DFT results

We ran r2SCAN on NiGa2ZrN4 (Pmn2_1, orthorhombic) and found that its mass per unit volume is 5.85 g cm⁻³, its energy above the convex hull of competing phases is 223 meV/atom and its cohesion energy is 5.03 eV atom⁻¹.
We ran r2SCAN on ordered ZnTe0.75Se0.25 (P-43m, cubic) and found that its mass per unit volume is 5.55 g cm⁻³, its energy above the convex hull of competing phases is 18 meV/atom and its cohesion energy is 2.52 eV atom⁻¹.
When PdZrF8 (Cm, monoclinic) is calculated with r²SCAN+rVV10, the mass per unit volume is 4.79 g cm⁻³, the energy above the convex hull of competing phases is 40 meV/atom, the cohesion energy is 4.45 eV atom⁻¹ and the D(E_F) is 0.12 per eV per atom.
When InSi2Sb (I-42d) is calculated with r²SCAN+rVV10, the mass per unit volume is 4.48 g cm⁻³, the energy above the convex hull of competing phases is 316 meV/atom and the cohesion energy is 3.55 eV atom⁻¹.
We ran r2SCAN on Cm2Zr2O7 (Fd-3m, cubic) and found that its mass per unit volume is 8.61 g cm⁻³, its energy above the convex hull of competing phases is -5 meV/atom and its cohesion energy is 7.19 eV atom⁻¹.
When MnRuO4 (I41md) is calculated with r2SCAN, the mass per unit volume is 6.16 g cm⁻³, the energy above the convex hull of competing phases is 4 meV/atom and the cohesion energy is 5.08 eV atom⁻¹.
In experiments on HfO2 (phase not stated), the cohesive energy is 7.815 eV per atom (heats of formation). In experiments on HfO2 (tetragonal, P42/nmc), the density is 10010 kg/m³. When HfO2 (C2/m, monoclinic) is calculated with r2SCAN, the mass per unit volume is 8.04 g cm⁻³ and the cohesion energy is 7.73 eV atom⁻¹.
We ran r2SCAN on Ce2Fe6Be11 (R-3m, rhombohedral) and found that its mass per unit volume is 5.55 g cm⁻³, its energy above the convex hull of competing phases is 197 meV/atom, its cohesion energy is 4.10 eV atom⁻¹ and its D(E_F) is 0.59 per eV per atom.
We ran r2SCAN on LuAl3O6 (Cmcm, orthorhombic) and found that its mass per unit volume is 6.14 g cm⁻³, its energy above the convex hull of competing phases is 111 meV/atom and its cohesion energy is 6.58 eV atom⁻¹.
We ran r²SCAN+rVV10 on Nb2MoTe4 (P2_1/m, monoclinic) and found that its mass per unit volume is 7.36 g cm⁻³, its energy above the convex hull of competing phases is 171 meV/atom, its cohesion energy is 4.52 eV atom⁻¹ and its D(E_F) is 0.54 per eV per atom.
We ran r2SCAN on BaY3Si2 (Pbcm) and found that its mass per unit volume is 4.22 g cm⁻³, its energy above the convex hull of competing phases is 51 meV/atom, its cohesion energy is 4.58 eV atom⁻¹ and its D(E_F) is 0.50 per eV per atom.
In experiments on Mg2GeO4 (Fd-3m), the density is 4.389 g/cm³ (spinel, single crystal, 298 K). We ran r2SCAN on Mg2GeO4 (Fd-3m, cubic) and found that its mass per unit volume is 4.39 g cm⁻³, its energy above the convex hull of competing phases is -18 meV/atom and its cohesion energy is 5.23 eV atom⁻¹.
We ran r²SCAN+U on BaCuFeO3 (P4/nmm, tetragonal) and found that its mass per unit volume is 5.95 g cm⁻³ and its energy above the convex hull of competing phases is 42 meV/atom.
When MnFeGa2 (R-3m, rhombohedral) is calculated with r2SCAN, the mass per unit volume is 7.52 g cm⁻³, the energy above the convex hull of competing phases is 30 meV/atom, the cohesion energy is 3.54 eV atom⁻¹ and the D(E_F) is 0.40 per eV per atom.
When BaCaTc2O6 (R3, rhombohedral) is calculated with r2SCAN, the mass per unit volume is 6.23 g cm⁻³, the energy above the convex hull of competing phases is 58 meV/atom and the cohesion energy is 5.74 eV atom⁻¹.
When La4Co5Ir (C2/m, monoclinic) is calculated with r2SCAN, the mass per unit volume is 8.62 g cm⁻³, the energy above the convex hull of competing phases is 70 meV/atom, the cohesion energy is 4.81 eV atom⁻¹ and the D(E_F) is 0.62 per eV per atom.
When Mg-Tschermak pyroxene (MgAl2SiO6) is calculated with r2SCAN, the mass per unit volume is 3.36 g cm⁻³, the energy above the convex hull of competing phases is 42 meV/atom and the cohesion energy is 6.21 eV atom⁻¹.
When LaLuCu2O6 (Pmn2_1, orthorhombic) is calculated with r²SCAN+U, the mass per unit volume is 7.46 g cm⁻³.
When Co2N (Pnnm) is measured, the density is 7.66 g/cm³ (X-ray density). We ran PBEsol on Co2N (Cmmm) and found that its mass per unit volume is 8.18 g cm⁻³, its energy above the convex hull of competing phases is 105 meV/atom and its D(E_F) is 0.90 per eV per atom.
When AlNbIrTe5 (P-1, triclinic) is calculated with r²SCAN+rVV10, the mass per unit volume is 7.29 g cm⁻³, the energy above the convex hull of competing phases is 217 meV/atom, the cohesion energy is 4.12 eV atom⁻¹ and the D(E_F) is 0.23 per eV per atom.
When Cu3Ge (Fm-3m, cubic) is calculated with r2SCAN, the mass per unit volume is 8.78 g cm⁻³, the cohesion energy is 3.82 eV atom⁻¹ and the D(E_F) is 0.22 per eV per atom.
When LiLuHfTaO5N (P2_1, monoclinic) is calculated with r2SCAN, the mass per unit volume is 8.52 g cm⁻³ and the cohesion energy is 6.97 eV atom⁻¹.
We ran r2SCAN on ordered CrSn0.5Ge0.5 (P-3m1, trigonal) and found that its mass per unit volume is 5.89 g cm⁻³, its energy above the convex hull of competing phases is 51 meV/atom, its cohesion energy is 3.48 eV atom⁻¹ and its D(E_F) is 0.11 per eV per atom.
We ran r2SCAN on LaIn3O6 (Pmc2_1, orthorhombic) and found that its mass per unit volume is 7.22 g cm⁻³, its energy above the convex hull of competing phases is 72 meV/atom and its cohesion energy is 5.07 eV atom⁻¹.